crystal & space group & system & method & result \\
\hline
InGa2Sb3 & P3m1 & - & PET-OMAD-S (machine-learned potential) & softest optical mode frequency at q = 0 (negative if unstable) 31.22 cm⁻¹ \\
GeSi2N4 & No. 6 & uniaxial strain ∥ [100]: +1.6% & HSE06@PBE & calculated direct band gap 5.296 eV \\
ZrTiS4 & P-4m2 & - & DFT-PBE & formation energy -1.1 eV per atom \\
Sn2CuAg & No. 58 & - & WC & calculated VBM–CBM gap 0.0 eV \\